Computed values

LiZn2AlSe4 (space group I-42m), temperature: 300 / GGA-PBEsol / lattice thermal conductivity along the most conductive direction at room temperature from the Boltzmann transport equation with PBEsol: 9.74 W/(m K) / average κ_L at room temperature without isotope scattering (PBEsol, phonon BTE): 9.48 W/(m K) / PBEsol-BTE ratio of four-phonon to total scattering for heat-transporting modes at room temperature: 17.1 % / mean free path at which the normalised cumulative κ_ph reaches 0.5 at room temperature in PBEsol BTE calculations: 131.6 nm / a-axis lattice thermal conductivity at room temperature (BTE, PBEsol): 8.79 W/(m K) / lattice thermal conductivity along the b axis at room temperature from the Boltzmann transport equation with PBEsol: 8.79 W/(m K)
HfZn2O4 (space group C2/m) / r²SCAN / κ_L along a at room temperature (BTE, r2SCAN): 8.41 W/(m K) / BTE-calculated b-direction phonon thermal conductivity κ_ph at room temperature in r2SCAN: 16.80 W/(m K) / c-axis phonon thermal conductivity κ_ph at room temperature (Boltzmann transport equation, r²SCAN meta-GGA): 12.28 W/(m K) / phonon MFP at 50% of cumulative κ_L at room temperature from the Boltzmann transport equation with r2SCAN: 74.5 nm / direction-averaged phonon thermal conductivity of the isotopically pure crystal at room temperature from the Boltzmann transport equation with r2SCAN: 12.52 W/(m K) / fractional four-phonon contribution to the inverse lifetime of heat-carrying phonons at room temperature from Boltzmann transport theory at the r2SCAN level: 8.0 %
TiW2O8 (space group C2/c) / r²SCAN / compression modulus: 125 GPa
NbTe5 (space group Cmcm) / r²SCAN / average interband ε_2 from 800 to 2500 nm: 24.1 / average 700–1350 nm optical absorption per particle volume for a small spherical nanoparticle in water: 5.8 μm² per μm³ / average 400–700 nm optical absorption per particle volume for a small spherical nanoparticle in water: 13.9 μm² per μm³
MgTl4Cl6 (space group Im-3m) / HSE / computed band gap: 3.71 eV
GaCu2BS4 (space group I-4) / r²SCAN / mean atomic volume: 16.2 Å³/atom
indium orthovanadate-V / HSE / computed minimum direct band gap: 3.04 eV
MgDy4S7 (space group Cm) / r²SCAN+rVV10 / G-modulus: 42 GPa / Young's modulus: 107 GPa
Ba3SeO6 (space group R-3) / r²SCAN / mean atomic volume: 15.8 Å³/atom
In3Te2 (space group R-3m), (01-15)-oriented surface / r²SCAN / E_surf: 0.12 J/m²
WMo (space group Cmmm) / r²SCAN / formation energy per atom: 0.00 eV per atom
MgNa6Cl8 (space group Fm-3m) / r²SCAN / magnetic moment per atom: 0.00 Bohr magnetons per atom
V4BaO9 (space group P2/c) / r²SCANh / computed band gap: 1.88 eV
TaBi6O12 (space group R-3) / r²SCAN / ρ: 9.27 g/cm³ / energy relative to competing phases: 48 meV per atom / cohesion energy: 4.51 eV per atom / total DOS at the Fermi energy: 0.49 per eV per atom
Ni3Hf3Sb4 (space group I-43d) / r²SCAN / ρ: 10.76 g/cm³ / energy relative to competing phases: 47 meV per atom / cohesion energy: 4.93 eV per atom
Hf2MgN3 (space group Pnma) / r²SCAN / mean atomic volume: 11.2 Å³/atom